- D03 triiron silicide, As substitutional on Fe (next to 4 Fe and 4 Si), 1 out of 24: LDA (remark: doubtful: it includes the strain energy of another functional's geometry) ΔE_sub 2.8 eV
- BaMgCuAs2 [I-4m2]: PBEsol electronic density of states near the Fermi level (within about 0.4 eV) 0.423 states/eV per atom
- Sc3GaO [Cmcm]: MACE-MPA-0 (machine-learned potential) volume per atom 17 Å3/atom
- Ta7NbC8 [P2/m], B substitutional on C (site 4 of 4), 1 out of 16: r²SCAN+SOC (remark: doubtful: it includes the strain energy of another functional's geometry) ΔE_sub 0.0 eV